Calculated properties

Task: estimate the DFT (PBEsol) result for the (100) Cu2O surface in Cmcm (5.5 Å film).
Answer: conduction band minimum below the vacuum level 4.52 eV
Experiment gives Cu2O (cuprite, Pn-3m) an electron affinity of 3.1 eV (300 K, approximate).

Task: estimate the DFT (r2SCAN) result for the (10-11) surface of Au6Cu7 in R-3m (8.4 Å film).
Answer: electron work function 4.72 eV